First-principles data

When the (401̄) face of monoclinic Te4 Ti3 (space group No. 12) (outermost layer a half-occupied layer of TiTe₂, subsurface Ti) is calculated with r2SCAN+rVV10, the moment within spheres of topmost atoms (Ti) is 1.21 μB. We ran r2SCAN+U on the (100) face of orthorhombic O5 P1 Rb1 V1 (space group No. 19) (outermost layer O, subsurface 2 O) and found that its moment within spheres of topmost atoms (V) is 0.69 μB. We ran r2SCAN+U on the (001) surface of Ba2Mn(PO4)2 (space group P21/c) (ending in O over Ba and PO2) and found that its moment within spheres of topmost atoms (Mn) is 4.06 μB. When the (100) face of monoclinic Ni1 Pt1 (space group No. 12) (outermost layer Ni, subsurface Pt) is calculated with r2SCAN, the moment within spheres of topmost atoms (Ni) is 1.06 μB and the moment within spheres of topmost atoms (Pt) is 0.39 μB. We ran r2SCAN on the (111) face of C15 EuPt₂ (outermost layer a half-occupied layer of Pt, subsurface Eu) and found that its moment within spheres of topmost atoms (Eu) is 6.87 μB. When the (101̄) face of triclinic Al12 Fe7 (space group No. 2) (outermost layer Al, subsurface Al, FeAl₂, Al, Fe₅Al₂, Al, FeAl₂, Al, Al, Al and FeAl₃) is calculated with r2SCAN, the moment within spheres of topmost atoms (Fe) is 2.79 μB. When the (110) face of tetragonal B2 Fe1 Ir5 Mg2 (space group No. 127) (outermost layer a half-occupied layer of Fe, subsurface MgIr₂) is calculated with r2SCAN, the moment within spheres of topmost atoms (Fe) is 3.39 μB. We ran r2SCAN on the (001) face of tetragonal B1 La1 Mn2 Si2 (space group No. 123) (outermost layer a half-occupied layer of La, subsurface Si) and found that its moment within spheres of topmost atoms (Mn) is 2.69 μB.